Calculated properties

crystal & symmetry & system & functional & remark & result & experiment \\
\hline
ordered Sc$_{0.5}$In$_{0.5}$N & #156 & (11-20)-oriented surface, 3.5 Å thick layer & GGA-PBEsol & - & electron affinity (EA) 2.97 eV & - \\
2H-SiC & P63mc & (10-10) surface, 10.7 Å film, hydrogen-capped & HSEsol & - & electron affinity (EA) 1.94 eV & - \\
AlNbO$_4$ (aluminum niobate) & #60 & (010)-oriented surface, 5.6 Å thick layer & r²SCAN & - & electron affinity (EA) 3.41 eV & - \\
alpha-tantalum & - & (111)-oriented surface, 4.8 Å thick layer & PET-MAD-S 1.6 (machine-learned potential) & - & γ$_{surf}$ 3.00 J m-2 & Ta (Im-3m): mean surface energy 2.5 J/m² (solid at melting point) \\
Co$_2$TiSnO$_6$ (cobalt titanium tin oxide) & #146 & - & HSE & - & max. atomic spin moment m$_s$ 2.635 μB & - \\
Co3Pt2Ni3 & P-4m2 & Cu substituting for Ni (next to 4 Co, 4 Ni and 4 Pt), under +0.8% of biaxial strain in the (001) plane, 16.7% Cu & DFT-LDA & - & unit-cell edge length a 3.598 Å; lattice parameter c 7.081 Å; avg. dopant–NN distance (12 neighbors) 2.553 Å; volumetric strain based on volume per atom 0.307 % & - \\
Ti4CN3 & Cmmm & - & GGA-PBE & - & unit-cell edge length a 6.041 Å; b lattice parameter 8.539 Å; lattice parameter c 3.014 Å & - \\
Rb2MgZnH6 & Fm-3m & - & DFT-LDA & - & volume per atom 12.1 Å^3/atom & - \\
WS$_2$ (tungsten disulfide) & - & V$_{S}^{×}$ in a sheet, 36 atoms/cell & HSE & - & electron affinity (EA) 4.17 eV & - \\
Ag2In3 & P-3m1 & - & r²SCAN & - & formation enthalpy 0.00 eV per atom & - \\
ZnSiN2 & R3m & neutral N interstitial, 28-atom cell, from the pure elements & RPBE+D3 & doubtful: it includes the strain energy of another functional's geometry & defect formation energy 2.93 eV & - \\
InGa3Te4 & - & sheet & r²SCAN & - & electron affinity (EA) 3.85 eV & - \\
LaY & R3m & (11-20) surface, 5.5 Å film & r²SCAN & - & work function φ 2.79 eV & - \\
SnAsSe3 & R-3 & - & HSE06@PBE & - & calculated minimum vertical band gap 0.830 eV & - \\
TiSTe & - & freestanding sheet, +3% in-plane biaxial strain & GGA-PBEsol & - & calculated HOMO-LUMO gap 0.000 eV & - \\
cubic double perovskite Ba$_2$CaOsO$_6$ & - & N$_{O}$, with 16.7% nitrogen & HSE & - & M$_{tot}$ per cell 1 μB; max. atomic spin moment m$_s$ 0.776 μB & - \\